With TPSS, we obtain for a (110)-oriented surface of zinc-blende gallium(III) antimonide (8.8 Å thick) an electron affinity of 4.0 eV. Measurements on the (110) surface of GaSb (F-43m) find an electron affinity of 4.06 eV (single crystal, (110) face, photoelectric threshold minus gap). With r2SCAN+rVV10, we obtain for a (11-20)-oriented surface of hexagonal ordered Hf0.5Zr0.5 (P-6m2) (6.4 Å thick) an E_vac − E_F of 3.1 eV. Calculations on W4SeS7 (Cm) with GFN1-xTB (tight binding) yield a computed width of the largest electronic gap close to E_F of 1.738 eV and a computed HOMO-LUMO gap of 1.738 eV. With r2SCAN meta-GGA, we obtain for a (0001)-oriented surface of rhombohedral Fe3Ni2 (R-3m) (8.1 Å thick) a net magnetization of 2.1 μB/atom.